First-principles data

| Crystal | Case | Method | Remark | log10 of the first-order rate constant for reaction of the adsorbed species, in s⁻¹, at 250 °C |
|---|---|---|---|---|
| amorphous HfO2 with 6.7 OH per nm² | reaction GeCl4 → GeCl3* + Cl*, 1.19 nm² cell, gas at 10 Pa | transition-state theory on optB88-vdW//r²SCAN+rVV10 | r2SCAN+rVV10 missed its lab check on sticking probabilities; a higher saddle may lie on the way; a lower path may exist; one patch of a glass that a learned potential made; with estimated vibrations | 6.9 |